Simulation summary

| formula | case | theory | remark | initial-state contribution to the O 1s binding energy shift from the average over O atoms in the defect-free film [eV] | O 1s binding energy shift in the initial-state approximation, relative to the same atom without the defect [eV] |
|---|---|---|---|---|---|
| amorphous mixed oxide of indium, gallium and zinc in the atomic proportions 5:1:3 | O atom (bonded to 3 In and 1 Zn; 3.77 Å from the defect) at an O vacancy with one H 3.8 Å away (charge -1; as H on metal; the missing O was bonded to 1 Ga and 2 Zn; the metals nearest to the vacant site are In at 1.6 Å, In at 1.8 Å, Zn at 1.9 Å, Zn at 3.5 Å and In at 3.6 Å) | r2SCAN | not checked against measurements; a learned potential made the glass; it may ionize in a larger cell; metals trap two of the electrons, and in HSE06 such forms are almost never as stable as charge +1; without the cell's charged background, about 0.2 eV higher per unit of positive charge; with the core hole its sign may differ | -0.16 | -0.06 |
| amorphous In-Ga-O with In:Ga = 2:1 | O atom (bonded to 2 In and 1 Ga; 3.49 Å from the defect) at an O vacancy holding one H (charge -1; as H on metal; the missing O was bonded to 4 In; nearest metals In at 2.0 Å, In at 2.2 Å, In at 2.4 Å, In at 2.6 Å and Ga at 3.4 Å) | r2SCAN | not checked against measurements; a learned potential made the glass; it may ionize in a larger cell; metals trap two of the electrons, and in HSE06 such forms are almost never as stable as charge +1; includes a lasting rearrangement of the glass; without the cell's charged background, about 0.2 eV higher per unit of positive charge; with the core hole its sign may differ | 0.10 | 0.38 |
| amorphous In-Zn-O with In:Zn = 2:1 | O atom (bonded to 2 In and 2 Zn; 2.87 Å from the defect) at interstitial H (charge +1; as a hydroxyl; nearest metals Zn at 2.4 Å, In at 2.8 Å, In at 2.8 Å, In at 2.9 Å and In at 3.2 Å) | r2SCAN | not checked against measurements; a learned potential made the glass; without the cell's charged background, about 0.2 eV higher per unit of positive charge; with the core hole its sign may differ | 0.27 | 0.04 |
| non-crystalline In2O3 | O atom (neighbours In at 2.15 Å (which has 5 O), In at 2.16 Å (6 O), In at 2.18 Å (6 O), In at 2.42 Å (5 O); 2.75 Å from the defect) at an O vacancy (charge 0; the missing O was bonded to 4 In; nearest metals In at 1.8 Å, In at 1.9 Å, In at 2.2 Å, In at 2.9 Å and In at 3.5 Å) | r2SCAN | not checked against measurements; a learned potential made the glass; it may ionize in a larger cell; with the core hole its sign may differ | 0.26 | 0.22 |
| amorphous mixed oxide of indium, gallium and zinc in the atomic proportions 3:1:1 | O atom (bonded to 2 In and 2 Zn; 3.06 Å from the defect) at interstitial H (charge -1; as H on metal; nearest metals In at 1.9 Å, In at 1.9 Å, Ga at 3.2 Å, Ga at 3.3 Å and Ga at 3.3 Å) | r2SCAN | not checked against measurements; a learned potential made the glass; usually not the lowest form at this charge; without the cell's charged background, about 0.2 eV higher per unit of positive charge; with the core hole its sign may differ | 0.12 | -0.05 |
| amorphous Ga-Zn oxide (Ga:Zn = 1:5) | O atom (bonded to 1 Ga and 3 Zn; 3.94 Å from the defect) at interstitial H (charge -1; as a hydroxyl; nearest metals Zn at 2.5 Å, Zn at 2.5 Å, Zn at 2.8 Å, Zn at 2.9 Å and Ga at 3.0 Å) | r2SCAN | not checked against measurements; a learned potential made the glass; metals trap two of the electrons, and in HSE06 such forms are almost never as stable as charge +1; includes a lasting rearrangement of the glass; without the cell's charged background, about 0.2 eV higher per unit of positive charge; with the core hole its sign may differ | 0.20 | 0.07 |
| amorphous In-Ga-O with In:Ga = 1:5 | O atom (bonded to 3 Ga; 2.65 Å from the defect) at an O vacancy (charge 0; the missing O was bonded to 3 Ga; nearest metals Ga at 1.4 Å, Ga at 1.7 Å, Ga at 2.1 Å, Ga at 3.1 Å and Ga at 3.6 Å) | r2SCAN | not checked against measurements; a learned potential made the glass; with the core hole its sign may differ | 0.08 | 0.22 |
| amorphous mixed oxide of indium, gallium and zinc in the atomic proportions 2:1:3 | O atom (bonded to 3 In; 3.38 Å from the defect) at interstitial H (charge -1; as a hydroxyl; nearest metals Zn at 2.5 Å, In at 2.7 Å, Zn at 2.7 Å, Zn at 2.8 Å and In at 3.1 Å) | r2SCAN | not checked against measurements; a learned potential made the glass; metals trap two of the electrons, and in HSE06 such forms are almost never as stable as charge +1; includes a lasting rearrangement of the glass; without the cell's charged background, about 0.2 eV higher per unit of positive charge; with the core hole its sign may differ | -0.63 | -0.12 |
| amorphous In-Ga oxide (In:Ga = 1:2) | O atom (bonded to 2 In and 1 Ga; 2.67 Å from the defect) at interstitial H (charge -1; as H on metal; nearest metals Ga at 1.6 Å, In at 1.9 Å, Ga at 2.9 Å, Ga at 3.3 Å and In at 3.6 Å) | r2SCAN | not checked against measurements; a learned potential made the glass; usually not the lowest form at this charge; without the cell's charged background, about 0.2 eV higher per unit of positive charge; with the core hole its sign may differ | -0.60 | -0.14 |
| amorphous mixed oxide of indium, gallium and zinc in the atomic proportions 3:1:2 | O atom (bonded to 3 In; 3.06 Å from the defect) at interstitial H (charge +1; as a hydroxyl; nearest metals Ga at 2.3 Å, In at 2.7 Å, In at 2.7 Å, In at 2.9 Å and In at 2.9 Å) | r2SCAN | not checked against measurements; a learned potential made the glass; includes a lasting rearrangement of the glass; without the cell's charged background, about 0.2 eV higher per unit of positive charge; with the core hole its sign may differ | 0.29 | 0.39 |
| amorphous Ga-Zn-O with Ga:Zn = 1:1 | O atom (bonded to 2 Ga and 1 Zn; 2.82 Å from the defect) at an O vacancy holding one H (charge -1; as H on metal; the missing O was bonded to 2 Ga and 1 Zn; nearest metals Ga at 1.2 Å, Ga at 1.7 Å, Zn at 2.7 Å, Ga at 3.5 Å and Zn at 3.6 Å) | r2SCAN | not checked against measurements; a learned potential made the glass; metals trap two of the electrons; without the cell's charged background, about 0.2 eV higher per unit of positive charge; with the core hole its sign may differ | 0.50 | 0.30 |
| a-InGaZnO4 obtained at a quenching rate of 3 K ps⁻¹ | O atom (bonded to 1 In and 2 Ga; 2.89 Å from the defect) at an O vacancy holding one H (charge -1; as H on metal; the missing O was bonded to 1 In, 1 Ga and 1 Zn; nearest metals Zn at 1.7 Å, In at 2.0 Å, Ga at 2.6 Å, Ga at 3.4 Å and Ga at 3.6 Å) | r2SCAN | not checked against measurements; a learned potential made the glass; metals trap two of the electrons, and in HSE06 such forms are almost never as stable as charge +1; without the cell's charged background, about 0.2 eV higher per unit of positive charge; with the core hole its sign may differ | 0.27 | -0.23 |
| amorphous In-Ga-O with In:Ga = 3:1 | O atom (bonded to 4 In; 3.89 Å from the defect) at an O vacancy holding two H (charge 0; as two H on metals; the missing O was bonded to 2 In and 2 Ga; nearest metals Ga at 1.8 Å, In at 2.3 Å, Ga at 2.5 Å, In at 2.6 Å and Ga at 3.5 Å) | r2SCAN | not checked against measurements; a learned potential made the glass; with the core hole its sign may differ | 0.26 | 0.01 |
| amorphous In-Ga-Zn oxide (In:Ga:Zn = 5:1:6) | O atom (bonded to 2 In and 1 Ga; 3.31 Å from the defect) at interstitial H (charge +1; as a hydroxyl; nearest metals In at 2.4 Å, Zn at 2.5 Å, In at 2.6 Å, In at 2.7 Å and In at 3.0 Å) | r2SCAN | not checked against measurements; a learned potential made the glass; without the cell's charged background, about 0.2 eV higher per unit of positive charge; with the core hole its sign may differ | 0.20 | 0.15 |
| amorphous In-Zn-O with In:Zn = 1:5 | O atom (bonded to 1 In and 3 Zn; 2.93 Å from the defect) at interstitial H (charge +1; as a hydroxyl; nearest metals Zn at 2.4 Å, Zn at 2.4 Å, Zn at 2.6 Å, Zn at 2.6 Å and In at 2.7 Å) | r2SCAN | not checked against measurements; a learned potential made the glass; without the cell's charged background, about 0.2 eV higher per unit of positive charge; with the core hole its sign may differ | 0.79 | 0.04 |
| amorphous mixed oxide of indium, gallium and zinc in the atomic proportions 1:4:1 | O atom (bonded to 1 In and 3 Ga; 2.92 Å from the defect) at an O vacancy holding two H (charge +2; as one H on metal and a hydroxyl; the missing O was bonded to 1 In, 1 Ga and 1 Zn; nearest metals Ga at 2.0 Å, In at 2.2 Å, Zn at 2.2 Å, Ga at 3.2 Å and Ga at 3.8 Å) | r2SCAN | not checked against measurements; a learned potential made the glass; without the cell's charged background, about 0.2 eV higher per unit of positive charge; with the core hole its sign may differ | 0.23 | 0.04 |
| amorphous mixed oxide of indium, gallium and zinc in the atomic proportions 2:3:1 | O atom (bonded to 1 In and 2 Ga; to 1 In and 3 Ga without the defect; 3.65 Å from the defect) at interstitial H (charge -1; as a hydroxyl; nearest metals Ga at 2.3 Å, Zn at 2.5 Å, In at 2.6 Å, Ga at 3.1 Å and In at 3.1 Å) | r2SCAN | not checked against measurements; a learned potential made the glass; metals trap two of the electrons, and in HSE06 such forms are almost never as stable as charge +1; includes a lasting rearrangement of the glass; without the cell's charged background, about 0.2 eV higher per unit of positive charge; with the core hole its sign may differ | 0.03 | -0.61 |
| amorphous mixed oxide of indium, gallium and zinc in the atomic proportions 1:1:4 | O atom (bonded to 1 In and 3 Zn; 3.80 Å from the defect) at an O vacancy (charge 0; the missing O was bonded to 2 In and 2 Zn; nearest metals In at 1.5 Å, Zn at 1.8 Å, Zn at 2.2 Å, Ga at 3.0 Å and In at 3.1 Å) | r2SCAN | not checked against measurements; a learned potential made the glass; with the core hole its sign may differ | -0.04 | 0.27 |
| amorphous mixed oxide of indium, gallium and zinc in the atomic proportions 4:1:1 | O atom (bonded to 2 In and 1 Ga; 3.13 Å from the defect) at interstitial H (charge -1; as a hydroxyl; nearest metals In at 2.5 Å, In at 2.7 Å, In at 2.8 Å, In at 3.2 Å and In at 3.3 Å) | r2SCAN | not checked against measurements; a learned potential made the glass; metals trap two of the electrons, and in HSE06 such forms are almost never as stable as charge +1; includes a lasting rearrangement of the glass; without the cell's charged background, about 0.2 eV higher per unit of positive charge; with the core hole its sign may differ | 0.03 | 0.00 |
| amorphous In-Zn-O with In:Zn = 1:3 | O atom (bonded to 2 In and 2 Zn; 2.92 Å from the defect) at interstitial H (charge +1; as a hydroxyl; nearest metals Zn at 2.2 Å, Zn at 2.3 Å, Zn at 2.5 Å, Zn at 2.7 Å and Zn at 2.7 Å) | r2SCAN | not checked against measurements; a learned potential made the glass; without the cell's charged background, about 0.2 eV higher per unit of positive charge; with the core hole its sign may differ | 0.16 | -0.07 |
| amorphous In-Zn-O with In:Zn = 1:1 | O atom (bonded to 2 In and 2 Zn; 3.20 Å from the defect) at an O vacancy with one H 4.1 Å away (charge -1; as H on metal; the missing O was bonded to 2 In and 2 Zn; the metals nearest to the vacant site are Zn at 1.6 Å, In at 1.8 Å, In at 2.5 Å, In at 3.1 Å and Zn at 3.3 Å) | r2SCAN | not checked against measurements; a learned potential made the glass; metals trap two of the electrons, and in HSE06 such forms are almost never as stable as charge +1; without the cell's charged background, about 0.2 eV higher per unit of positive charge; with the core hole its sign may differ | 0.20 | -0.01 |
| amorphous In-Ga oxide (In:Ga = 1:1) | O atom (bonded to 1 In and 2 Ga; 3.98 Å from the defect) at an O vacancy holding two H (charge +2; as one H on metal and a hydroxyl; the missing O was bonded to 3 In and 1 Ga; nearest metals In at 2.0 Å, In at 2.2 Å, Ga at 2.4 Å, In at 2.8 Å and In at 3.8 Å) | r2SCAN | not checked against measurements; a learned potential made the glass; without the cell's charged background, about 0.2 eV higher per unit of positive charge; with the core hole its sign may differ | 0.52 | 0.22 |
| amorphous mixed oxide of indium, gallium and zinc in the atomic proportions 10:1:1 | O atom (neighbours Zn at 1.96 Å (which has 5 O), In at 2.11 Å (6 O), In at 2.13 Å (3 O); 3.06 Å from the defect) at an O vacancy with one H 3.6 Å away (charge -1; as H on metal; the missing O was bonded to 3 In and 1 Zn; the metals nearest to the vacant site are In at 1.7 Å, In at 2.0 Å, In at 2.3 Å, In at 3.5 Å and In at 3.9 Å) | r2SCAN | not checked against measurements; a learned potential made the glass; it may ionize in a larger cell; metals trap two of the electrons, and in HSE06 such forms are almost never as stable as charge +1; without the cell's charged background, about 0.2 eV higher per unit of positive charge; with the core hole its sign may differ | -0.08 | -0.25 |
| amorphous Ga-Zn-O with Ga:Zn = 2:1 | O atom (bonded to 3 Ga; 3.00 Å from the defect) at interstitial H (charge -1; as a hydroxyl; nearest metals Ga at 2.4 Å, Ga at 2.6 Å, Ga at 2.8 Å, Ga at 2.9 Å and Ga at 3.1 Å) | r2SCAN | not checked against measurements; a learned potential made the glass; metals trap two of the electrons; without the cell's charged background, about 0.2 eV higher per unit of positive charge; with the core hole its sign may differ | 0.15 | 0.21 |